crystal, case, functional, remark, E_a relative to separately adsorbed reactants [eV]
reaction CHCHO* + O* → CHCO* + OH* on the Mo(111) surface, -, r2SCAN+rVV10//rev-vdW-DF2, the same calculation in rev-vdW-DF2 missed its lab check, 1.42
reaction Ru(CH2CHCHCH2)(CO)3* + O* → Ru(CH2CHCHCH2)(CO)2* + CO2* on the Ru(0001) surface, -, r2SCAN+rVV10//rev-vdW-DF2, "the same calculation in rev-vdW-DF2 missed its lab check; the saddle is only one stage's, and another may be higher; DFT didn't follow the whole path", 2.44
conversion of Al(CH3CH(CH2)CH3)3 and TiF4 into Al(CH3CH(CH2)CH3)3F and TiF3 (all adsorbed) on the aluminum-terminated (110) face of Al3Ti, -, optB88-vdW//rev-vdW-DF2, "the same calculation in rev-vdW-DF2 missed its lab check; the saddle is only one stage's, and another may be higher; DFT didn't follow the whole path", 1.25
reaction RhCp(CO)2* + O* → Rh(cyclo[CCHCHCHCH])(CO)2* + OH* on Rh(211), -, RPBE//rev-vdW-DF2, "a bond is so stretched that an adsorbate may be little more than its pieces; the barrier may be far too high, as the path may not begin at the reactant's lowest pose", 2.03
the reaction AlF* + H* → Al* + HF* on Al-terminated γ-TiAl(110), -, optB88-vdW//rev-vdW-DF2, the same calculation in rev-vdW-DF2 missed its lab check; the saddle has no imaginary mode on a rigid slab, 2.76
reaction Cu(hfac)2* + H* → Cu(hfac)* + Hhfac* on Al-terminated θ-CuAl2(001), "Hhfac: hexafluoroacetylacetone (enol), hfac: hexafluoroacetylacetonate", RPBE//rev-vdW-DF2, -, 1.25
reaction (MeCp)* + O* → cyclo[C(CH2)CHCHCHCH]* + OH* on Ir(111), -, r2SCAN+rVV10//rev-vdW-DF2, "the same calculation in rev-vdW-DF2 missed its lab check; the barrier may be too low, as DFT didn't follow the whole path", 1.15
elementary step *CH + *O → *C + *OH over W(110), -, r2SCAN+rVV10//rev-vdW-DF2, the same calculation in rev-vdW-DF2 missed its lab check, 2.40
MoCl5(a) + Si(a) → MoCl4(a) + SiCl(a) on Mo3Si(110) (Si-terminated), -, optB88-vdW//rev-vdW-DF2, "the same calculation in rev-vdW-DF2 missed its lab check; a lower path, on which other bonds change too, may exist", 0.66
surface reaction SiF* + H* → HF* + Si* on the Si-terminated tetragonal MoSi2(112) surface, -, r2SCAN+rVV10//rev-vdW-DF2, the same calculation in rev-vdW-DF2 missed its lab check; the surface itself rearranges, 2.33
TiNI2 + H → TiNI + HI reaction with all species adsorbed on N/Ti-terminated TiN(100), -, rev-vdW-DF2, "this method missed its lab check; only an estimate, as no saddle converged; the top lies below the separated reactants or products", 2.21
elementary step NH* + O* → OH* + N* on RhAl(110) with mixed Al/Rh termination, -, optB88-vdW//rev-vdW-DF2, the same calculation in rev-vdW-DF2 missed its lab check, 2.13